Computed values

## Ca2Ta2O7 (space group C2/m), interstitial O
r2SCAN with HSE06 band edges results
emission width at 300 K (hole capture at charge -1): 0.84 eV

## Ca4AuSn3 (space group P4/mmm)
DFT (r2SCAN) results
field gradient Vzz (Au): 13.3 ×10²¹ V/m²
field gradient's asymmetry (Au): 0.00
quadrupole coupling size (Au): 176 MHz
highest NQR line (Au): 88.0 MHz

## Nb$_3$O$_7$F (space group Cm)
DFT (r2SCAN) results
rms displacement at 298 K (F, a): 0.068 Å
rms displacement at 298 K (F, b): 0.086 Å
rms displacement at 298 K (F, c): 0.132 Å

## Ti$_2$Au$_2$In (space group P4/mbm)
DFT (r2SCAN) results
best other order less best altermagnet: 4.2 meV per magnetic atom

## Fe2Pd9Zn (space group P4/mmm)
r2SCAN with spin–orbit coupling results
magnetic anisotropy constant: -0.62 MJ/m³
magnetic anisotropy energy: -0.33 meV per magnetic atom

## P3121 BiPO4(0001) on P63/mmc BN(0001)
r2SCAN+rVV10 with HSE06 band edges results
remark: this method missed its lab check
conduction offset (film less substrate): -1.91 eV

## Ca$_2$MgRhO$_6$ (space group C2/m)
r2SCAN with spin–orbit coupling results
orbital moments (spins along [−0.07 1 0.47], Rh): 0.009 μB
orbital moments (spins along [0.43 −0.26 1], Rh): 0.011 μB

## Ba4RhBi (space group C2/c)
DFT (r2SCAN) results
field gradient Vzz (Rh): 6.21 ×10²¹ V/m²
field gradient's asymmetry (Rh): 0.15
field gradient Vzz (Bi): 16.0 ×10²¹ V/m²
field gradient's asymmetry (Bi): 0.62
quadrupole coupling size (Bi): 164 MHz
highest NQR line (Bi): 26.4 MHz

## CaPt$_2$Zn$_3$ (space group Cmcm)
DFT (r2SCAN) results
field gradient Vzz (Pt): -26.5 ×10²¹ V/m²
field gradient's asymmetry (Pt): 0.31

## SrCa2P (space group R-3m)
r2SCAN+rVV10 results
field gradient Vzz (Sr): -0.94 ×10²¹ V/m²
field gradient's asymmetry (Sr): 0.00
quadrupole coupling size (Sr): 6.96 MHz
highest NQR line (Sr): 1.16 MHz
field gradient Vzz (Ca): 0.81 ×10²¹ V/m²
field gradient's asymmetry (Ca): 0.00

## Pd$_2$PtAu$_3$ (space group P-1)
DFT (r2SCAN) results
field gradient Vzz (Pt): -5.32 ×10²¹ V/m²
field gradient's asymmetry (Pt): 0.83

## Ba$_5$Au (space group Cm)
DFT (r2SCAN) results
field gradient Vzz (Au): 16.5 ×10²¹ V/m²
field gradient's asymmetry (Au): 0.27
quadrupole coupling size (Au): 218 MHz
highest NQR line (Au): 110 MHz

## 3R-indium monoselenide
r2SCAN with spin–orbit coupling results
remark: The undoped crystal's own electrons and holes change the coefficient by 10 μV/K or more up to 10¹⁸ per cm³ at 900 K, and the second set's often at heavier doping and lower temperature too. Those values hang on the gap, and on giving electrons and holes the same relaxation time. r2SCAN usually makes a gap too narrow. HSE06 gives these bands a gap of 1.13 eV
undoped Seebeck coefficient (c, 900 K): -9 μV/K

## AlAs(110) covered by TaN(10-10) (P-62m)
r2SCAN+rVV10 results
shortest distance across: 2.01 Å
interface dipole: 0.27 eV

## SrSnV$_2$O$_8$ (space group C2/c), vanadium antisite on the tin site
r2SCAN with HSE06 band edges results
transition level below conduction band (-1/-2): 0.23 eV

## α-iron tetraphosphide, at the r2SCAN geometry
G0W0@HSE06 results
calculated band gap: 1.87 eV
experiment: band gap = 0.32 eV (monoclinic, 300 K, thermal gap, twice the resistivity activation energy, resistivity vs temperature)